First-principles data

DFT-PBE predicts that LuSnAlC2 (space group P-4m2) has a ρ of 6.481 g/cc, a mean nearest-neighbour distance of 2.352 Å, a cell parameter a of 3.933 Å, a lattice constant c of 5.709 Å and a ⟨d⟩ from the Sn site to its 4 NNs of 2.294 Å.
DFT-PBEsol gives cristobalite-like GeSe2 (space group I-42d) (-2.4% uniaxial strain along [100], other dimensions held) an electron effective mass of 0.48 m_e.